Calculated properties

Experimentally, unstrained SiC (3C, F-43m) has a smallest direct gap of 6.0 eV (298 K).
Task: estimate the PBE0@PBE result for 10H-SiC (P3m1) (uniaxial strain ε = +2% along [1-100]).
Answer: theoretical Eg (direct) 4.729 eV

Task: estimate the r²SCAN+rVV10 result for MgSnSe2 (magnesium tin selenide) (P4/nmm).
Answer: theoretical Eg (direct) 0.852 eV